First-principles data

* CaBiO$_{2}$Br in Cmcm: HSE06 net magnetization 0.00 μB per atom
* BiOF in Pnma: r2SCAN+rVV10 net magnetization 0.00 μB per atom
* Pt$_{4}$Zn$_{2}$Si in P4/mmm: r²SCAN net magnetization 0.00 μB per atom
* LiIrSb in F-43m: PBEsol net magnetization 0.00 μB per atom
* Zr2Al4C5 in R-3m: r²SCAN net magnetization 0.00 μB per atom
* Li2ZnTe2 in Ibam: r2SCAN+rVV10 net magnetization 0.00 μB per atom
* K$_{2}$Ga$_{2}$As$_{2}$O$_{7}$ in P$\bar{3}$m1: r2SCAN+rVV10 net magnetization 0.00 μB per atom
* Li$_{2}$FeO$_{3}$ in C2/m: r2SCAN+U net magnetization 0.00 μB per atom